First-principles data

Q: What does transition-state theory on rev-vdW-DF2//r2SCAN+rVV10 give for the reaction Si-H* + HfCp(NMe2)3 → Si-Hf(C5H5)(NMe2)2* + HNMe2 (ligand exchange on a hydrogen-ended surface) on Si(100)-(2×1), with one H on each dimer atom (1.18 nm² cell) (remark: not checked against measurements)?
A: The log₁₀ of the first-order rate constant for reaction from the adsorbed state, in s⁻¹, at 100 °C is 5.0, the log₁₀ of the first-order rate constant for reaction from the adsorbed state, in s⁻¹, at 200 °C is 6.6, the log₁₀ of the first-order rate constant for reaction from the adsorbed state, in s⁻¹, at 300 °C is 7.6 and the log₁₀ of the first-order rate constant for reaction from the adsorbed state, in s⁻¹, at 400 °C is 8.3.

Task: estimate the transition-state theory on r2SCAN+rVV10 result for the etch step (*O)3HfF + HCl(g) → (*O)2HfClF···*OH (HCl adding across the Hf-O back bond; Hf in place of the reacting Si atom) on α-cristobalite SiO2(101) surface with 4.9 single silanols/nm² (1.63 nm² cell) (remark: this method missed its lab check on barriers; a lower adsorbed state, with the proton already passed, may exist).
Answer: base-10 logarithm of the first-order rate constant in s⁻¹ for reaction of the adsorbed reactant at 25 °C 8.9, base-10 logarithm of the first-order rate constant in s⁻¹ for reaction of the adsorbed reactant at 250 °C 10.3 and base-10 logarithm of the first-order rate constant in s⁻¹ for reaction of the adsorbed reactant at 600 °C 11.0

Q: What does transition-state theory on HSE06-D3(BJ)//r2SCAN+rVV10 give for the reaction SiH3* + H* → SiH2* + H2(g) (elimination from an adsorbed fragment; the group's H leaves with the other site's H, and its Si atom bonds to that site) at neighbouring atoms of two dimers in one row (Ge-SiH3 and Ge-H) on H/Si(001)-(2×1), H-covered everywhere but the reaction site (2.36 nm² cell) (remark: not checked against measurements)?
A: The log10 k (k in s⁻¹) at 400 °C is -3.4, the log10 k (k in s⁻¹) at 600 °C is 0.9, the log10 k (k in s⁻¹) at 800 °C is 3.5 and the log10 k (k in s⁻¹) at 1000 °C is 5.4.